{"formula": "intermetallic LaPt4Zn", "sg": "No. 216", "xc": "r²SCAN+SOC", "density of states within about 0.4 eV of the Fermi energy [states/eV per atom]": 0.433}
{"formula": "Cd3O2S", "sg": "Cc", "xc": "HSE06", "enthalpy of formation [eV atom⁻¹]": -0.91}